DFT results

tetragonal VFe4Co(210) (P4/mmm); DFT-r2SCAN; surface energy 2.80 J/m²
monoclinic BaGa2Ge2O8 (C2/c), Ag_i; DFT-r2SCAN; binding energy of one added Ag atom -2.74 eV; volume that one added Ag atom takes up 6.7 Å³; change of the cell's net moment with one Ag atom added 0.00 μB